Computed values

Calculations on orthorhombic PbS3V (space group Cmc2_1, no. 36) (ferromagnetic configuration) with DFT-PBEsol yield a mean atomic volume of 22.5 Å³/atom.
With SCAN, we obtain for trigonal ordered Hf0.8Zr0.2Se1.6Te0.4 (space group P3m1, no. 156) an electronic DOS in a window of about ±0.4 eV centered on the Fermi energy of 0.181 states/eV per atom.